Calculated properties

## Li2PbI4 (C2/m)
LAK results
calculated band gap: 3.10 eV